Simulation summary

formula, symmetry, system, theory, remark, net spin moment [μ_B/atom]
(110)-oriented cubic MnRuNiGa surface, "F-43m, cubic", 8.3 Å thick film, DFT-PBEsol, -, 0.87
(11-20)-oriented hexagonal PtNi2Cu3 surface, "P-6m2, hexagonal", 5.2 Å thick film, DFT-HSE06, doubtful, 0.32